| compound | space group | case | method | remark | result |
|---|---|---|---|---|---|
| Ti3HfCN3 | R3m | -1% biaxial strain in the (0001) plane | PET-OMat-S (machine-learned potential) | - | E_strain 3.213 meV atom⁻¹; ⟨σ∥⟩ (tension positive) -5.061 GPa |
| Li4SrN2 | I4_1/amd | - | HSEsol | - | computed energy band gap 1.90 eV |
| SiGe | P21/m | - | DFT-PBE | - | conduction-band effective mass 0.27 m_e |
| In3Ga2BN6 | P3m1 | 5 GPa | DFT-PBE | - | cell length a 3.277 Å; length of lattice vector c 16.19 Å; mass per unit volume 6.380 g/cm3; mean nearest-neighbour (NN) spacing 1.911 Å; minimum first-shell distance around B 1.479 Å; first-shell B bond distance (max.) 1.479 Å |
| W2MoO9 | Cmmm | (001) in-plane biaxial strain of +2.4% | MS2 | - | computed direct band gap 0.967 eV |
| VMoN2 | P3m1 | - | DFT-PBEsol | - | cell length a 2.782 Å; length of lattice vector c 10.91 Å; mass per unit volume 7.947 g/cm3; mean nearest-neighbour (NN) spacing 2.088 Å; minimum first-shell distance around V 2.058 Å; first-shell V bond distance (max.) 2.082 Å |
| Pd4PbSi | Pmmn | on the lattice of Pd4GeSi | DFT-r2SCAN | - | computed energy band gap 0.00 eV |
| Ba2HfZrO6 | P4/mmm | 12 GPa | PET-OMAD-S+D3(BJ) (machine-learned potential) | - | cell volume per atom 13.3 Å3/atom |
| Mg2Zn3O5 | I-4m2 | - | rigid-ion Morse (force field) | - | single-crystal elastic constant C44 63.67 GPa |
| TaMoS4 | P-6m2 | - | optB88-vdW | doubtful: it includes the strain energy of another functional's geometry | formation energy -1.17 eV/atom |
| TaNbN2 | P-6m2 | -2% [0001] uniaxial strain | optB88-vdW | - | cell volume per atom 10.8 Å3/atom |
| LiCuMnF6 | P4_2nm | - | PBE+U | - | total magnetic moment per atom 0.33 μB per atom |